DFT results

- lead silicide PbSi3 in P-4m2: r2SCAN+rVV10, for its lowest face E_surf 0.79 J/m2, work function 4.62 eV
- RbBS2 in R-3c: HSE06 calculated smallest direct gap 3.86 eV, calculated Eg (with SOC) 3.86 eV
- HfTiN in Imma: r2SCAN bulk modulus B 192 GPa
- Ba-Ca-Pt compound BaCa2Pt in Cmcm, (010) face: r2SCAN r2SCAN-calculated hydrogen adsorption energy ΔE_H -0.71 eV, *CO adsorption energy ΔE from r2SCAN -1.659 eV, atomic hydrogen adsorption energy minus CO adsorption energy from the r²SCAN meta-GGA 0.95 eV